Computed values

RPBE run on HfNiGe in Pnma, (101) surface finished: DFT (RPBE) adsorption energy for C* = 1.91 eV
RPBE run on HfNi5Pt5ZnAl8 in I-4, No. 82, (120) slab finished: DFT (RPBE) adsorption energy for C* = 3.08 eV
RPBE run on Hf2CN in R-3m, No. 166, (10-14) slab finished: DFT (RPBE) adsorption energy for C* = 3.03 eV
RPBE run on Li5RhPd4In6 in F-43m, No. 216, (110) slab (remark: relaxed again to a volume 8% larger than its try's) finished: DFT (RPBE) adsorption energy for C* = 2.44 eV
RPBE run on Co6GaAlB6 in Cmcm, (010) surface, slab: large finished: DFT (RPBE) adsorption energy for C* = 2.44 eV, DFT (RPBE) adsorption energy for O* = -0.93 eV, ΔE_C* − ΔE_O* (RPBE) = 3.37 eV
RPBE run on NiPt3Si4 in Pm, No. 6, (111) slab finished: DFT (RPBE) adsorption energy for C* = 2.85 eV, DFT (RPBE) adsorption energy for O* = -0.97 eV, ΔE_C* − ΔE_O* (RPBE) = 3.82 eV
RPBE run on Rh5Ge3 in P-3m1, No. 164, (0001) slab finished: DFT (RPBE) adsorption energy for C* = 2.17 eV
RPBE run on Mo2GaB2 in P4/mbm, No. 127, (201) slab, slab: large finished: DFT (RPBE) adsorption energy for C* = 2.05 eV, DFT (RPBE) adsorption energy for O* = -0.98 eV, ΔE_C* − ΔE_O* (RPBE) = 3.03 eV
RPBE run on rhenium triboride in P-6m2, No. 187, (10-10) slab finished: DFT (RPBE) adsorption energy for C* = 1.70 eV, DFT (RPBE) adsorption energy for O* = -0.45 eV, ΔE_C* − ΔE_O* (RPBE) = 2.15 eV
RPBE run on LuIr4B4 in P42/nmc, (001) surface finished: DFT (RPBE) adsorption energy for C* = 2.61 eV
RPBE run on cubic rhodium silicide in P2_13, No. 198 (remark: +3.02 eV on another face) finished: DFT (RPBE) adsorption energy for C* = 3.41 eV
RPBE run on SrMnGe in P4/nmm, (001) surface finished: DFT (RPBE) adsorption energy for C* = 3.93 eV
RPBE run on TaMo5HTe6I2 in P3_1, No. 144, (11-20) slab, slab: large finished: DFT (RPBE) adsorption energy for C* = 3.21 eV, DFT (RPBE) adsorption energy for O* = 0.03 eV, ΔE_C* − ΔE_O* (RPBE) = 3.18 eV
RPBE run on Tm2Rh3Ge5 in C2/c, No. 15, (001) slab finished: DFT (RPBE) adsorption energy for C* = 2.94 eV
RPBE run on TiAl3-type VPt3, (112) slab, slab: large finished: DFT (RPBE) adsorption energy for C* = 2.38 eV
RPBE run on nickel digermanide in Cmce, No. 64, (110) slab finished: DFT (RPBE) adsorption energy for C* = 3.53 eV, E_ads of CH3 (RPBE) = 0.64 eV, RPBE adsorption energy difference ΔE_C − ΔE_CH3 = 2.89 eV
RPBE run on Er10ZrCoNi7Bi11 in P1, No. 1, (001) slab finished: DFT (RPBE) adsorption energy for C* = 3.60 eV
RPBE run on Ni3Pt2Ga10 in R-3m, (0001) surface finished: DFT (RPBE) adsorption energy for C* = 4.13 eV, E_ads of CH3 (RPBE) = 0.76 eV, RPBE adsorption energy difference ΔE_C − ΔE_CH3 = 3.37 eV
RPBE run on Ba3HfTi2N6 in P4/nmm, (001) surface finished: DFT (RPBE) adsorption energy for C* = 2.88 eV
RPBE run on Ca3GeO in Pnma, No. 62 finished: DFT (RPBE) adsorption energy for C* = 3.47 eV
RPBE run on Mn2Ni4InGa in P4/mmm, No. 123, (112) slab finished: DFT (RPBE) adsorption energy for C* = 2.09 eV, DFT (RPBE) adsorption energy for O* = -0.05 eV, ΔE_C* − ΔE_O* (RPBE) = 2.14 eV
RPBE run on Nb2Ni5Si3P3S2 in P3m1, No. 156, (0001) slab, slab: large finished: DFT (RPBE) adsorption energy for C* = 4.88 eV, E_ads of CH3 (RPBE) = 0.54 eV, RPBE adsorption energy difference ΔE_C − ΔE_CH3 = 4.34 eV
RPBE run on Zn16SiTe15 in I-43m, No. 217, (110) slab (remark: relaxed again to a volume 8% larger than its try's) finished: DFT (RPBE) adsorption energy for C* = 2.47 eV
RPBE run on SrHfN2 in P4/nmm, (001) surface finished: DFT (RPBE) adsorption energy for C* = 2.90 eV